{"formula": "H_O in low-density a-InGaZnO4 (5.53 g/cm³)", "case": "mean over 3 sites with 2 In + 1 Ga around the site", "xc": "hybrid DFT (HSE06)", "remark": "a learned potential made the glass; not checked against measurements", "reaction energy per H of filling the vacancy from H2 gas (negative if favourable) (charge 0 when empty and +1 when filled, Fermi level at the conduction band minimum) [eV]": 0.15, "reaction energy per H of filling the vacancy from H2 gas (negative if favourable) (charge +2 when empty and +1 when filled, Fermi level at the conduction band minimum) [eV]": -0.99}